Simulation summary

Compound & Space group & Method & Result \\
\hline
RbBe$_{2}$(BO$_{3}$)F$_{2}$ (RBBF) & R32, #155 & DFT (r2SCAN) & rms displacement along one axis at 298 K (Rb) 0.142 Å; rms displacement along one axis at 298 K (Be) 0.095 Å; rms displacement along one axis at 298 K (B) 0.088 Å; rms displacement along one axis at 298 K (O) 0.106 Å; rms displacement along one axis at 298 K (F) 0.140 Å \\
LiInSi2O6 & C2/c & DFT (r2SCAN) & rms displacement along one axis at 298 K (Li) 0.118 Å; rms displacement along one axis at 298 K (In) 0.067 Å; rms displacement along one axis at 298 K (Si) 0.065 Å; rms displacement along one axis at 298 K (O) 0.086 Å \\
Ca$_{3}$FeN$_{3}$ & P6$_{3}$/m, #176 & DFT (r2SCAN) & rms displacement along one axis at 298 K (Ca) 0.083 Å; rms displacement along one axis at 298 K (Fe) 0.070 Å; rms displacement along one axis at 298 K (N) 0.086 Å \\
AgMgRhF$_{6}$ & P$\bar{3}$1c, #163 & DFT (r2SCAN) & rms displacement along one axis at 298 K (Ag) 0.121 Å; rms displacement along one axis at 298 K (Mg) 0.111 Å; rms displacement along one axis at 298 K (Rh) 0.099 Å; rms displacement along one axis at 298 K (F) 0.131 Å \\
Na8HfSb4 & Fd-3m & r2SCAN+rVV10 & rms displacement along one axis at 298 K (Na) 0.172 Å; rms displacement along one axis at 298 K (Hf) 0.107 Å; rms displacement along one axis at 298 K (Sb) 0.124 Å \\
gamma-nickel orthosilicate & - & r2SCAN+U & rms displacement along one axis at 298 K (Ni) 0.060 Å; rms displacement along one axis at 298 K (Si) 0.053 Å; rms displacement along one axis at 298 K (O) 0.064 Å \\
SrPd4O8 & R-3m & DFT (r2SCAN) & rms displacement along one axis at 298 K (Sr) 0.102 Å; rms displacement along one axis at 298 K (Pd) 0.071 Å; rms displacement along one axis at 298 K (O) 0.084 Å \\
CsGa3 & I-4m2 & DFT (r2SCAN) & rms displacement along one axis at 298 K (Cs) 0.124 Å; rms displacement along one axis at 298 K (Ga) 0.107 Å \\